First-principles data

Formula, Method, Remark, Result
amorphous Si22Ge10Se44Te24, r2SCAN with HSE06's shift, "a learned potential made the glass; this method failed a lab check: Tauc gap, between like materials", computed Tauc gap 1.38 eV
amorphous Si25.9B8Mg6O40.9N19.2, r2SCAN with HSE06's shift, a learned potential made the glass, computed Tauc gap 5.54 eV; refractive index at 633 nm 1.676
amorphous Si22B15.9O51N11.2, r2SCAN+rVV10, a learned potential made the glass, density 2.179 g/cm³; Young's modulus 65.2 GPa; mean coordination of the cations 3.56; mean bond length 1.556 Å; formation energy -2.40 eV/atom
amorphous Al22.2Hf17.4O44.7N15.7, r²SCAN, a learned potential made the glass, static dielectric constant 14.7
"amorphous Ge-As-Te-S (27 at.% As, 27 at.% Te and 14 at.% S, balance Ge)", r2SCAN+rVV10, a learned potential made the glass, density 4.810 g/cm³; Young's modulus 28.4 GPa; mean coordination 2.90; mean bond length 2.511 Å; formation energy 0.00392 eV/atom
amorphous As24Si11.5Ga11Se53.5, a learned potential, -, density 4.039 g/cm³; number density 34.20 atoms/nm³; mean coordination 2.774
amorphous tantalum strontium hafnium oxide (Ta0.36Sr0.35Hf0.29O1.83), r2SCAN+rVV10, a learned potential made the glass, density 7.028 g/cm³; Young's modulus 79.7 GPa; mean coordination of the cations 6.16; mean bond length 2.239 Å; formation energy -3.37 eV/atom
amorphous Si34.9Al4.8O27.2N33.2, r2SCAN+rVV10, a learned potential made the glass, density 2.807 g/cm³; Young's modulus 170 GPa; mean coordination of the cations 4.02; mean bond length 1.716 Å; formation energy -1.85 eV/atom